Calculated properties

We ran HSE06 hybrid DFT on ScBiSbInO6 (R3) (P = 6 GPa) and found that its calculated direct band gap is 3.954 eV. When TiSn2S5Se (P3m1) is calculated with r2SCAN+D3(BJ), the hole effective mass mh* harmonically averaged over directions is 0.192 m_0. We ran r2SCAN meta-GGA on barium fluorogermanate (BaGeF6) (R-3) and found that its c44 is 15.42 GPa. We ran PET-OMAD-S (machine-learned potential) on ordered ZnSe0.5Te0.5 (I-42d) and found that its atomic volume is 25.1 Å³/atom. When Zr6C2B (P-31m) is calculated with DFT (PBEsol), the atomic volume is 17.3 Å³/atom. We ran vdW-DF3-opt1 on ordered Sc0.5In0.25Ga0.25N (R3m) and found that its atomic volume is 11.1 Å³/atom. When NaMoIn2F6 (Fm-3m) is calculated with HISS, the frequency of the lowest Γ-point optical mode (negative values denote imaginary frequencies) is -38.55 cm-1. When MgYCu2 (P6_3/mmc) is calculated with PET-OMat-S (machine-learned potential), the c44 is 25.29 GPa, the Hill-averaged Poisson ratio is 0.344, the longitudinal wave velocity of the polycrystalline aggregate is 4.287 km s⁻¹, the shear sound speed (polycrystalline) is 2.093 km s⁻¹ and the θD^el is 263.9 K. We ran DFT-LDA on SnSi3 (Pmmn) and found that its atomic volume is 22.8 Å³/atom. We ran r2SCAN+rVV10 on rhombohedral lanthanum iron oxide (uniaxial strain ε = -3% along [0001]) and found that its calculated bandgap is 0.00 eV. We ran r2SCAN meta-GGA on Rb2KCl3 (P-3m1) and found that its hole effective mass mh* harmonically averaged over directions is 1.827 m_0. When ordered Ba0.75Ca0.25Si2 (R32) is calculated with MACE-MPA-0 (machine-learned potential), the enthalpy of formation is -0.34 eV per atom. We ran DFT-LDA on hcp aluminium (remark: without LO-TO splitting) and found that its highest Γ-point phonon frequency is 318 cm-1. We ran PET-MAD-S 1.6 (machine-learned potential) on MgZnTe2 (P-4m2) (-1.2% uniaxial strain along [001]) and found that its strain energy is 0.434 meV/atom and its uniaxial stress (tension positive) is -0.368 GPa. We ran r2SCAN+D4 on ordered HgS0.25Se0.5Te0.25 (P-4m2) and found that its atomic volume is 29.7 Å³/atom. We ran HSE06 hybrid DFT on strontium disulfide (SrS2) (Immm) and found that its atomic volume is 26.7 Å³/atom.